Q: What does optB86b-vdW on r2SCAN geometries give for diffusion of interstitial Sb in ruthenium monosilicide (RuSi) (Pm-3m) (remark: not checked against measurements)?
A: The migration barrier in all three dimensions is 2.31 eV and the solution energy at the highest saddle point, relative to bulk Sb is 10.80 eV.

Task: estimate the G0W0@r2SCAN + r2SCAN relaxation energies result for Re substituting for Zr (ReZr) in ordered Hf0.5Zr0.5O2 (P-1) (ordered alloy) (remark: spin-orbit coupling matters here, and is left out; less sure for a partly filled d or f shell; an unsure finite-size correction; a charge may not be stable; the host's gap may be too narrow; not converged with the cell's size; not checked against measurements).
Answer: transition level ε(4−/5−) measured from the VBM 5.00 eV

Task: estimate the r2SCAN result for vacancy-assisted W migration in nickel disilicide (NiSi2) (Fm-3m) (substituting for Ni, as a complex with a vacant Ni site) (remark: not checked against measurements).
Answer: solute–vacancy binding energy (positive = attractive) 0.19 eV

Task: estimate the r2SCAN on HSE06 geometries result for Mn substituting for Al (MnAl) in aluminium nitride (AlN) (charge +2, spin 1, about C3v symmetry, nucleus: N with 1 Mn at 1.81 Å and 3 Al at 1.97 to 1.98 Å, 1.81 Å from the atom with the most spin) (remark: in a test radical the isotropic part was over 25% off the all-electron value).
Answer: ¹⁴N isotropic hyperfine coupling constant -1.20 MHz and dipolar hyperfine coupling T of ¹⁴N (A∥ = A_iso + 2T) -1.88 MHz

Q: What does r2SCAN+rVV10 give for 4H-SiC(000-1):H (1 ML H on the top C layer) after substitution of 1.0 H nm⁻² by F (0.98 nm² surface cell) (remark: on the hexagonally stacked one of this polytype's two terraces)?
A: The initial mean Bader charge of surface C later bonded to 1 added F is -2.19 e, the mean net atomic charge (Bader) after modification, surface C with 1 added F neighbors is -1.60 e, the starting mean length of the surviving C–Si back bonds at surface C to which 1 added F will be bonded is 1.873 angstrom and the avg. C-Si back bond length, modified surface, intact bonds, surface C with 1 added F is 1.887 angstrom.

Task: estimate the RPBE//rev-vdW-DF2 result for the step in which adsorbed cyclo[CH(SiI2)CHCHCHCH] gives up I to the Si/Ti-terminated TiSi2(131) surface of the C54 phase (axes a < b < c), leaving cyclo[CH(SiI)CHCHCHCH]* (remark: not checked against measurements).
Answer: energy of reaction with all species adsorbed separately -0.67 eV

Task: estimate the harmonic transition-state theory on r2SCAN+rVV10//rev-vdW-DF2 result for the step Mo(acac)3* → Mo(acac)2* + acac* on the (110) face of molybdenum precovered by 8.0 CO adsorbates per nm² (1.75 nm² cell, acac: acetylacetonate) (remark: the same calculation in rev-vdW-DF2 missed its lab check on clean surfaces' barriers; a lower path may have been missed; may be too fast, as any rise to the separated fragments isn't counted).
Answer: log10(k_f/s⁻¹) at 200 °C 8.8, log10(k_f/s⁻¹) at 300 °C 9.7 and log10(k_f/s⁻¹) at 400 °C 10.4

Q: What does RPBE on r2SCAN+rVV10 geometries give for one Ga atom on free-standing monolayer 1T-SnS2 with one S vacancy in the upper face (remark: the same calculation in r2SCAN+rVV10 missed its lab check; a lower state that displaces an atom of the sheet isn't counted)?
A: The −ΔE_ads at the most stable site, relative to the free atom is 2.18 eV and the ΔE at the most stable site, relative to an adatom on the defect-free sheet is -0.33 eV.

Task: estimate the HSE06 on r2SCAN geometries result for a Ga atom (bonded to 5 O at 1.89 to 2.10 Å) in amorphous Ga-Zn mixed oxide with a molar Ga-to-Zn ratio of 5:1 (defect-free quenched configuration #7) (remark: such values missed their lab check; a learned potential made the glass).
Answer: ⁷¹Ga NMR quadrupolar coupling parameter C_Q -21.2 MHz

Q: What does r2SCAN on HSE06 geometries give for an In–Mg defect pair (InGa–MgGa) in gallium mononitride (GaN) (charge 0, spin 1/2, about C1 symmetry, nucleus: N with 2 Ga at 1.89 Å, 1 Mg at 2.03 Å and 1 In at 2.07 Å, 3.24 Å from the atom with the most spin) (remark: may not be the lowest state of this charge; the cell is far too small for this state; sensitive to the k-mesh)?
A: The ¹⁴N nuclear quadrupole coupling constant is -1.87 MHz and the Voronoi spin population of the atom is 0.032 electrons.

Q: What does PBEsol ΔSCF on r2SCAN+rVV10 geometries give for a Si atom (in Cl2HSi; bonded to H and 2 Cl, and to O of the surface) of reacted SiHCl3 (split into Cl2HSi (on O) and Cl (on Zn)) on hydroxylated (0001) surface of wurtzite ZnO with 5.6 bridging OH groups per nm² (adsorbate coverage of 0.92 per nm²) (remark: not checked against measurements; the slab has an unscreened polarization field; other products may be lower)?
A: The Si 2p3/2 binding energy shift vs. gaseous SiHCl3 (reference Si bonded to H and 3 Cl) is -3.78 eV.

Q: What does PBE0-D3(BJ) on r2SCAN+rVV10 geometries give for the reaction Hf-O + H2O → Hf-OH + H-O of one molecule with one Hf-O bond in amorphous phase of La2Hf2O7 (at a representative 2.27 Å Hf–O bond, attacked Hf coordinated by 6 O, leaving O by 2 Hf and 2 La at 90°, 97° and 171° to the bond) (remark: the same calculation in r2SCAN+rVV10 missed its lab check on reaction energies; a learned potential made the glass; other bonds change too; the search is unsure in glasses with a metal; the molecule falls apart with no barrier; the energy may include a settling of the glass)?
A: The overall reaction energy from the free gas molecule and guest-free glass to the product (negative if downhill) is -0.64 eV.